DFT results

r2SCAN predicts that Sc2Pt2Al in C2/c has a width of hyperbolic range of 0.00 eV and a mean interband ε2 from 800 to 2500 nm of 38.